r²SCAN gives an O atom (neighbours Ga at 1.85 Å (which has 4 O), Ga at 1.90 Å (3 O), Zn at 2.27 Å (5 O), In at 2.36 Å (5 O); 2.69 Å from the defect) at an O vacancy (charge +1; the missing O was bonded to 2 In and 1 Ga; nearest metals Ga at 1.9 Å, In at 2.1 Å, In at 3.0 Å, Ga at 3.7 Å and Ga at 3.7 Å) in amorphous InGaZnO4 (remark: a learned potential made the glass; it may ionize in a larger cell; this form is never the stable one in HSE06) a s-projected atomic spin population (PAW sphere) of 0.014 electrons and a p component of the local spin magnetization in the PAW sphere of 0.067 electrons.